PBEsol gives Mg3CdO4 [P3m1] an atomic volume of 12.9 Å³/atom. PBE+D3(BJ) gives a (100)-oriented tetragonal Al5P4As surface [I-4, #82] (4.4 Å thick film) (remark: doubtful: it includes the strain energy of another functional's geometry) a specific surface energy of 1.40 J m-2.